Task: estimate the r2SCAN meta-GGA result for Al4O32Si13 (P1, #1).
Answer: total magnetic moment per atom 0.00 μB per atom

Task: estimate the r2SCAN meta-GGA result for AgGeLiO2 (P21/c, #14).
Answer: cell volume per atom 13.5 Å3/atom

Q: What does r2SCAN+rVV10 give for BiMoO5Sm (P-1, #2)?
A: The crystal density is 7.26 g/cc, the formation energy ΔEcp relative to the most competing phases is 65 meV atom⁻¹ and the density of states at the Fermi level is 0.19 per eV per atom.

Q: What does r2SCAN+rVV10 give for Hf2O5Sn (P-1, #2)?
A: The crystal density is 8.01 g/cc, the formation energy ΔEcp relative to the most competing phases is 178 meV atom⁻¹ and the atomisation energy per atom is 6.97 eV atom⁻¹.

Task: estimate the r2SCAN+rVV10 result for NbS3V (P6322, #182) (remark: the magnetic order is undecided).
Answer: total magnetic moment per atom 0.00 μB per atom

Q: What does r2SCAN meta-GGA give for NiSb4Sr3Zn2 (Pma2, #28)?
A: The total magnetic moment per atom is 0.00 μB per atom.

Q: What does r2SCAN meta-GGA give for orthorhombic palladium monogermanide?
A: The calculated E_gap is 0.00 eV.

Task: estimate the r2SCAN+D4 result for a (4 0 1) slab of bismuth antimonide (C2/m, #12).
Answer: work function 4.25 eV

Q: What does DFT (PBEsol) give for CrGa14GeTi4 (I4/m, #87)?
A: The heat of formation is -0.34 eV atom⁻¹.

Task: estimate the r2SCAN+rVV10 result for NbO4Se (P1, #1).
Answer: cell volume per atom 15.1 Å3/atom

Task: estimate the HSE06 hybrid DFT result for Br3CCs4N (R3m, #160).
Answer: calculated minimum direct band gap 5.78 eV

Q: What does HSE06 hybrid DFT give for Ga2La3P (Cmmm, #65)?
A: The calculated E_gap is 0.00 eV.

Q: What does r2SCAN meta-GGA give for Ag3B2 (P-1, #2)?
A: The heat of formation is 0.07 eV atom⁻¹.

Q: What does r2SCAN meta-GGA give for GaO2Ta (Cmcm, #63)?
A: The cell volume per atom is 14.7 Å3/atom.

Q: What does r2SCAN meta-GGA give for Sr2YSnN3 (I-42m)?
A: The cell volume per atom is 19.4 Å3/atom.

Q: What does r2SCAN+U give for O16V10Zr (C222, #21)?
A: The cell volume per atom is 11.4 Å3/atom.